Calculated properties

formula	symmetry	system	theory	remark	result
BiSc6InN8	No. 12	-	LDA	-	heat of formation -1.62 eV atom⁻¹
LiTl2InF6	No. 225	uniaxial strain ∥ [001]: +2%, transverse dimensions constant	PBE	-	strain energy per atom 0.790 meV per atom; stress along the uniaxial loading direction (positive for tension) 0.786 GPa
BiTaBr8	P2/m	-	HSE06@PBE	-	theoretical lowest direct bandgap 1.524 eV
SnWO5	No. 8	biaxially strained by +0.75% in the (001) plane	r2SCAN	-	theoretical E_g 2.59 eV
CdSnO2	No. 129	-	r2SCAN+rVV10	-	DOS near E_F (about ±0.2 eV) 0.171 states/eV per atom
MgZn4O5	No. 44	uniaxially strained by +1.2% along [010]	r2SCAN	-	a 3.237 Å; b 16.32 Å; lattice constant c 4.499 Å; density ρ 5.113 g cm⁻³; nearest-neighbor distance averaged over all atoms 1.971 Å; shortest O nearest-neighbour distance 1.957 Å
Cu2BaGeO4	No. 164	-	HSE03	-	largest local magnetic moment (spin contribution) 0.223 Bohr magnetons
Ag2Li2Cl3Br	No. 25	-	PBE	-	hole effective mass (harmonic mean over directions) 0.989 m₀
HfIr2NiSi4	No. 6	biaxially strained by +1.6% in the (010) plane	WC	-	DOS near E_F (about ±0.2 eV) 0.524 states/eV per atom
GaAlPSb	No. 25	-	LDA	doubtful: the gap is so narrow that the bands may be inverted	electron effective mass m* 0.15 m₀
Cd4ZnO5	R-3m	+1.6% biaxial strain in the (0001) plane	LDA	-	strain energy per atom 4.199 meV per atom; avg. in-plane stress (+ = tension) 3.413 GPa
HfCoSi2	No. 51	-	PBE	-	density ρ 8.141 g cm⁻³; nearest-neighbor distance averaged over all atoms 2.439 Å; a 7.231 Å; b 3.477 Å; lattice constant c 4.764 Å; average Co-site bond length (6 nearest neighbors) 2.454 Å